First-principles data

Task: estimate the r2SCAN meta-GGA result for the (110) surface of K2SnO3 (space group Pnma).
Answer: E_surf 0.6 J/m2

Task: estimate the r2SCAN+rVV10 result for the (100) face of orthorhombic HgTa₂O₆ (space group Pbcn).
Answer: E_surf 1.2 J/m2

Q: What does r2SCAN meta-GGA give for the (0001) face of hexagonal SrPd₂In (space group P6₃/mmc)?
A: The E_surf is 0.8 J/m2.

Q: What does r2SCAN meta-GGA give for the (113̄) face of monoclinic CaLa₂TiO₆ (space group P2₁/c)?
A: The E_surf is 1.0 J/m2.

Q: What does r2SCAN meta-GGA give for the (110) face of cubic NdMn₃V₄O₁₂ (space group Im3̄)?
A: The E_surf is 1.4 J/m2.

Q: What does r2SCAN meta-GGA give for the (210) face of zinc blende Sn₀.₅Ge₀.₅?
A: The E_surf is 0.9 J/m2.

Q: What does r2SCAN meta-GGA give for the (101̄3) face of hexagonal CaLaAl (space group P6₃/mmc)?
A: The E_surf is 0.9 J/m2.

Q: What does r2SCAN meta-GGA give for the (101) face of orthorhombic GeSCl₂ (space group Pnna)?
A: The E_surf is 0.0 J/m2.

Task: estimate the r2SCAN meta-GGA result for the (100) face of orthorhombic Ca₃Ga₄O₉ (space group Cmm2).
Answer: E_surf 1.4 J/m2

Task: estimate the r2SCAN+rVV10 result for the (112̄3) face of rhombohedral CdAl₄As₄Se (space group R3m) (remark: may be polar).
Answer: E_surf 1.0 J/m2

Q: What does r2SCAN+rVV10 give for the (0001) face of trigonal Nb₂PdTe₆ (space group P3̄1m)?
A: The E_surf is 0.2 J/m2.

Task: estimate the r2SCAN+D4 result for the (0001) face of trigonal AuBi₂ (space group P3̄m1).
Answer: E_surf 0.4 J/m2

Q: What does r2SCAN+rVV10 give for the (112̄2) face of hexagonal Sc₅CuIn₃ (space group P6₃/mcm)?
A: The E_surf is 1.4 J/m2.

Q: What does r2SCAN meta-GGA give for the (101) surface of LiSmS2 (space group I41/amd)?
A: The E_surf is 0.5 J/m2.

Q: What does r2SCAN meta-GGA give for the (213̄1) face of rhombohedral Ca₃FeRhO₆ (space group R3̄c) (remark: perhaps lowered by a distortion)?
A: The E_surf is 1.3 J/m2.

Task: estimate the r2SCAN meta-GGA result for the (110) face of triclinic Ba₃SrSb₂O₉ (space group P1̄).
Answer: E_surf 1.0 J/m2